Computed values

Q: What does DD-r2SCAN give for O on N's site next to a vacancy of Ga in wurtzite GaN (P63mc) (net spin 2 μB at charge 0 and 1 μB at charge -1) (remark: the spin is unsure)?
A: The ΔQ in the one-dimensional configuration coordinate diagram (0/-1) is 1.75 amu^½ Å and the maximum atomic displacement between charge states 0 and -1 is 0.12 Å.

Q: What does DFT-HSE06 give for the phosphorus–titanium complex (P(C)–Ti(Si)) in 4H-SiC (on the quasi-cubic site of C and the quasi-cubic site of Si, net spin 0 μB at charge +1 and 1 μB at charge 0)?
A: The ΔQ in the one-dimensional configuration coordinate diagram (+1/0) is 0.85 amu^½ Å and the maximum atomic displacement between charge states +1 and 0 is 0.09 Å.

Q: What does DD-r2SCAN give for a cobalt atom occupying an aluminum lattice site (Co(Al)) in corundum (Al2O3) (total spin moment of 3 μB in the -1 charge state and 2 μB in the -2 charge state)?
A: The ΔQ in the one-dimensional configuration coordinate diagram (-1/-2) is 1.10 amu^½ Å and the maximum atomic displacement between charge states -1 and -2 is 0.07 Å.

Q: What does DFT-r2SCAN give for Ga on Al's site next to a vacancy of N in wurtzite AlN (P63mc) (net spin 1 μB at charge +2 and 0 μB at charge +1)?
A: The ΔQ in the one-dimensional configuration coordinate diagram (+2/+1) is 3.00 amu^½ Å and the maximum atomic displacement between charge states +2 and +1 is 0.37 Å.

Q: What does DFT-HSE06 give for the nitrogen interstitial (N(i)) in ordered Hf0.5Zr0.5O2 (#7) (spin state with total moment 0 μB for defect charge +3 and 1 μB for defect charge +2, metastable form of the defect at charge +2)?
A: The ΔQ in the one-dimensional configuration coordinate diagram (+3/+2) is 6.69 amu^½ Å and the maximum atomic displacement between charge states +3 and +2 is 1.01 Å.

Q: What does DFT-r2SCAN give for the tin–nitrogen complex (Sn(Si)–N(i)) in c-Si (spin state with total moment 1 μB for defect charge 0 and 0 μB for defect charge -1, metastable form of the defect at charge 0)?
A: The ΔQ in the one-dimensional configuration coordinate diagram (0/-1) is 2.26 amu^½ Å and the maximum atomic displacement between charge states 0 and -1 is 0.30 Å.

Task: estimate the DFT-HSE06 result for the boron–germanium complex (B(Si)–Ge(Si)) in α-quartz SiO2 (#154) (spin state with total moment 1 μB for defect charge -2 and 0 μB for defect charge -3, metastable form of the defect at charge -2) (remark: it has rearranged away from the named sites; one charge is never the lowest (negative U); the pair isn't bound at some charges; an unsure charge correction).
Answer: ΔQ in the one-dimensional configuration coordinate diagram (-2/-3) 2.74 amu^½ Å and maximum atomic displacement between charge states -2 and -3 0.28 Å

Q: What does DD-r2SCAN give for Ba on Hf's site next to F on O's site in monoclinic HfO2 (P21/c) (on the O site with 3 Hf neighbours at a mean 2.08 Å, net spin 1 μB at charge +2 and 0 μB at charge +1)?
A: The ΔQ in the one-dimensional configuration coordinate diagram (+2/+1) is 3.72 amu^½ Å and the maximum atomic displacement between charge states +2 and +1 is 0.21 Å.

Task: estimate the DFT-HSE06 result for the oxygen–vacancy complex (O(N)–V(N)) in beta-Si3N4 (3-fold Si-coordinated N site (mean distance 1.73 Å) and 3-fold Si-coordinated N site (mean distance 1.74 Å), total magnetic moment 0 μB for q = +2 and 1 μB for q = +1, metastable configuration for q = +1) (remark: one charge is never the lowest (negative U); the pair isn't bound at some charges).
Answer: ΔQ in the one-dimensional configuration coordinate diagram (+2/+1) 1.87 amu^½ Å and maximum atomic displacement between charge states +2 and +1 0.17 Å